When the (110) facet of antifluorite magnesium stannide (9.5 Å film) is calculated with PBE+D3(BJ), the VBM depth below vacuum is 3.6 eV.
We ran PET-OMat-S (machine-learned potential) on the (11-20) facet of AuCuSnBi (P3m1, #156) (4.4 Å film) and found that its surface energy σ is 0.5 J m⁻².
When the (010) surface of TiCoNi2Si2 (Pmc21) (6.8 Å film) is calculated with PET-OMat-S (machine-learned potential), the surface energy σ is 2.1 J m⁻².
When a sheet of InGaS2 (P63mc) (1 layer) is calculated with RPBE+D3 (remark: doubtful), the VBM depth below vacuum is 6.5 eV.
We ran DFT-PBEsol on Pt6CoPdSi8 (Pm) and found that its ΔEf is -0.7 eV atom⁻¹.
We ran rVV10 on an Au substitutional on Pt (Au_Pt) (site 1 of 2) in ordered W0.5Mo0.5Pt (Pmm2, #25) (6.25% Au) and found that its N(E) within ~0.4 eV of EF is 0.654 states/eV per atom.
When a neutral Sb vacancy (V_Sb) in SbSeBr (antimony selenobromide) (Pnma, #62) (24-atom cell) is calculated with DFT (LDA) (remark: doubtful), the net μ_spin per cell is 0.333 Bohr magnetons and the largest on-site spin moment is 0.069 Bohr magnetons.
We ran DFT-r2SCAN on PtSSe (P3m1) and found that its calculated max. energy gap near EF is 0.216 eV and its calculated energy gap between occupied and unoccupied states is 0.216 eV.
We ran DFT-PBEsol on Al4PAs2Sb (Cm, #8) and found that its avg. distance from Al to its 4 NNs is 2.489 Å.
When a two-dimensional crystal of Sn3SSe5 (R3, #146) (1 layer) is calculated with PBE+D3(BJ) (remark: doubtful), the EA is 5.2 eV.
When the (010) facet of Ge2BiSbTe5 (Cm, #8) (6.1 Å film) is calculated with DFT-r2SCAN, the VBM depth below vacuum is 4.7 eV.
When a Re substitutional on Mo (Re_Mo) in TaMoS4 (P-6m2, #187) (under -1.2% of biaxial strain in the (0001) plane, 1 in 4) is calculated with r2SCAN+rVV10 (remark: doubtful: it includes the strain energy of another functional's geometry), the substitution energy is 1.5 eV.
We ran SevenNet-l3i5 (machine-learned potential) on CsTiI3 (Pm-3m, #221) and found that its bulk modulus B is 19 GPa.
When a (11-20)-oriented film of ZrWC2 (about 9 Å thick (on the ordered crystal's own axes), with Mo for the outermost W) is calculated with DFT-PBE, the work function Φ is 3.3 eV.
When the (001) surface of MnP-type PtGe (Pnma) (12.1 Å film) is calculated with optB88-vdW (remark: doubtful: it includes the strain energy of another functional's geometry), the surface energy σ is 1.2 J m⁻².
We ran DFT-PBE on the (010) facet of Ge3Si2C (Cm, #8) (3.6 Å film) and found that its VBM depth below vacuum is 5.0 eV.
When a Pd substitutional on Au (Pd_Au) in AuCo2Sn (P-6m2, #187) (25% Pd) is calculated with DFT (LDA), the N(E) within ~0.4 eV of EF is 1.163 states/eV per atom, the near-EF spin polarization is -60.65 %, the net μ_spin per cell is 9.838 Bohr magnetons and the largest on-site spin moment is 1.235 Bohr magnetons.
We ran DFT-PBE on a (110) film of ReRh (about 10 Å thick ({100} on the underlying cubic axes), with Co for the outermost Rh) and found that its work function Φ is 4.7 eV.
When the (100) facet of orthorhombic zinc silicon nitride (7.9 Å film) is calculated with DFT-PBEsol, the average nearest-neighbor distance is 1.747 Å, the z_max − z_min of the slab's atomic positions is 6.360 Å and the minimum interatomic distance is 1.646 Å.
We ran DFT-PBE on the (100) facet of PtNiSi2 (Pmn2_1, #31) (7.0 Å film) (remark: doubtful: it includes the strain energy of another functional's geometry) and found that its surface energy σ is 1.6 J m⁻².
When Hf2TiSe3Te3 (Cm, #8) is calculated with DFT-r2SCAN, the calculated band gap is 0.0 eV.
As measured, Hf0.5Ti0.5O2 (orthorhombic, Pbcn) has an optical gap of 3.42 eV (nanostructure, nanocrystalline sputtered film, allowed indirect transition, optical transmission). When neutral antisite Ti on the Hf sublattice (Ti_Hf) in ordered Hf0.5Ti0.5O2 (Pc, #7) (24-atom cell) is calculated with LAK, the calculated max. energy gap near EF is 3.367 eV and the calculated energy gap between occupied and unoccupied states is 3.367 eV.
When the (11-20) facet of Hg4CdSeTe4 (R3m, #160) (9.1 Å film) is calculated with DFT-PBEsol, the average nearest-neighbor distance is 2.715 Å, the z_max − z_min of the slab's atomic positions is 7.499 Å and the minimum interatomic distance is 2.592 Å.
We ran DFT-PBEsol on In4PAsSb2 (R3m, #160) (remark: doubtful) and found that its N(E) within ~0.4 eV of EF is 0.068 states/eV per atom.
We ran r2SCAN+rVV10 on Ga3SeS2 (C2/m, #12) and found that its electron effective mass m* is 0.20 m_0.
We ran DFT (LDA) on a two-dimensional crystal of MoTe2 (molybdenum ditelluride) and found that its VBM depth below vacuum is 5.2 eV.
We ran DFT-r2SCAN on HfZrMo4 (F-43m) and found that its N(E) within ~0.4 eV of EF is 0.546 states/eV per atom.
We ran DFT-r2SCAN on the (11-20) facet of AlBN2 (R3m, #160) (8.5 Å film) and found that its VBM depth below vacuum is 5.2 eV.
We ran DFT (LDA) on a (110)-oriented film of SrCa2F6 (about 10 Å thick ({111} on the underlying cubic axes)) and found that its VBM depth below vacuum is 8.2 eV.
We ran r2SCAN+D3(BJ) on a two-dimensional crystal of ordered GaSe0.625S0.375 and found that its calculated max. energy gap near EF is 2.698 eV and its calculated energy gap between occupied and unoccupied states is 2.698 eV.
We ran DFT-PBEsol on an In substitutional on Zn (In_Zn) (6-fold site) in Zn2Sn3O8 (P6_3mc, #186) (1 in 4) and found that its calculated max. energy gap near EF is 1.097 eV and its calculated energy gap between occupied and unoccupied states is 0.000 eV.
We ran DFT-PBE on a neutral S vacancy (V_S) (next to 2 Nb and 1 Re) in a sheet of NbMoReS6 (27-atom cell) and found that its VBM depth below vacuum is 5.6 eV.